monoclinic Sc4BiAs2 [P2_1/m], neutral vacant Sc site (3-fold site), 28-atom cell; r2SCAN+D3(BJ); near-Fermi-level density of states (DOS, window half-width ≈ 0.4 eV) 0.521 states/eV per atom